Calculated properties

[RPBE] lone Mg adatom at a step of Ta(110) whose edge runs along a close-packed row: energy change for attachment to the step from the lower terrace, relative to the terrace site = -0.396 eV
[RPBE] a single Pd adatom at an A step (with a square microfacet) of Re(0001): energy change for attachment to the step from the lower terrace, relative to the terrace site = -0.815 eV
[r2SCAN+rVV10] isolated Pd adatom at the A step of stepped Ag(111) (square microfacet): energy change for attachment to the step from the lower terrace, relative to the terrace site = -0.874 eV
[r2SCAN+rVV10] lone Au adatom at a step of Ir(100) whose edge runs along a close-packed row: energy change for attachment to the step from the lower terrace, relative to the terrace site = -0.174 eV
[r2SCAN+rVV10] a single Ir adatom at an A step (with a square microfacet) of Hf(0001) (remark: the slab's magnetism may be an artefact): energy change for attachment to the step from the lower terrace, relative to the terrace site = -1.016 eV
[RPBE] Mg/Ru(0001) (single adatom, B step, triangular microfacet): energy change for attachment to the step from the lower terrace, relative to the terrace site = -0.404 eV
[r2SCAN+rVV10] Ag/Pd(111) (single adatom, B step, triangular microfacet) (remark: the slab's magnetism may be an artefact): energy change for attachment to the step from the lower terrace, relative to the terrace site = -0.647 eV
[r2SCAN+rVV10] lone In adatom at a step of Mo(110) whose edge runs along a close-packed row (remark: the slab's magnetism may be an artefact): energy change for attachment to the step from the lower terrace, relative to the terrace site = -0.776 eV
[r2SCAN+rVV10] a single Rh adatom at a B step (with a triangular microfacet) of Al(111) (remark: the adatom is metastable, as it's lower once it enters or rearranges the surface): energy change for attachment to the step from the lower terrace, relative to the terrace site = -1.186 eV
[PBEsol] Pt/Mg(0001) (single adatom, B step, triangular microfacet) (remark: the adatom is metastable, as it's lower once it enters or rearranges the surface): energy change for attachment to the step from the lower terrace, relative to the terrace site = -1.133 eV
[r2SCAN+rVV10] isolated Mo adatom at the A step of stepped Au(111) (square microfacet) (remark: the adatom is metastable, as it's lower once it enters or rearranges the surface): energy change for attachment to the step from the lower terrace, relative to the terrace site = -0.968 eV